Computed values

Formula  Case  Theory  Remark  Result
CH2CCH(ads) → CH2C(ads) + CH(ads) on Mo/Si-terminated t-MoSi2(110)  -  rev-vdW-DF2  -  C-C distance in the transition state (breaking bond) 2.01 Å; magnitude of the transition state's imaginary frequency (rigid slab) 254 cm-1; net Bader charge on the adsorbate in the transition state -1.76 e; zero-point correction to the forward barrier -0.12 eV
reaction C2* → 2 C* on Ru/Si-terminated CsCl-type RuSi(110) precovered with 12.3 Si per nm²  supercell area of 0.97 nm²  rev-vdW-DF2  the saddle has no imaginary mode on a rigid slab  C-C distance in the transition state (breaking bond) 2.62 Å; net Bader charge on the adsorbate in the transition state -3.94 e; zero-point correction to the forward barrier -0.04 eV
dissociation of adsorbed CHCHC into adsorbed CHC and CH on the (101) surface of θ-CuAl2, Al/Cu-terminated  -  rev-vdW-DF2  -  C-C distance in the transition state (breaking bond) 2.14 Å; magnitude of the transition state's imaginary frequency (rigid slab) 282 cm-1; net Bader charge on the adsorbate in the transition state -3.79 e; zero-point correction to the forward barrier -0.10 eV
reaction cyclo[CCHCHCHCH]* → CHCHCHCHC* on Si/Ti-terminated C54-TiSi2(131) (axes a < b < c)  -  rev-vdW-DF2  -  C-C distance in the transition state (breaking bond) 2.10 Å; magnitude of the transition state's imaginary frequency (rigid slab) 282 cm-1; net Bader charge on the adsorbate in the transition state -1.96 e; zero-point correction to the forward barrier -0.14 eV
CCC* → C2* + C* on Co/Si-terminated CoSi2(110)  -  rev-vdW-DF2  -  C-C distance in the transition state (breaking bond) 2.22 Å; magnitude of the transition state's imaginary frequency (rigid slab) 370 cm-1; net Bader charge on the adsorbate in the transition state -3.34 e; zero-point correction to the forward barrier -0.05 eV
reaction (Cp)* → CHCHCHCHCH* on Al/Ru-terminated RuAl(110)  -  rev-vdW-DF2  -  C-C distance in the transition state (breaking bond) 2.30 Å; magnitude of the transition state's imaginary frequency (rigid slab) 204 cm-1; net Bader charge on the adsorbate in the transition state -1.47 e; zero-point correction to the forward barrier -0.13 eV
CHCHCH(ads) → C2H2(ads) + CH(ads) on Rh(100)  -  rev-vdW-DF2  -  C-C distance in the transition state (breaking bond) 1.68 Å; magnitude of the transition state's imaginary frequency (rigid slab) 335 cm-1; net Bader charge on the adsorbate in the transition state -0.59 e; zero-point correction to the forward barrier -0.11 eV
the reaction CHCCHCHCHC* → CHCHCHC* + CHC* on Ni/Si-terminated NiSi(010) (axes b < a < c)  -  rev-vdW-DF2  the surface itself rearranges; a much lower path may exist  C-C distance in the transition state (breaking bond) 2.22 Å; magnitude of the transition state's imaginary frequency (rigid slab) 169 cm-1; net Bader charge on the adsorbate in the transition state -3.76 e; zero-point correction to the forward barrier -0.09 eV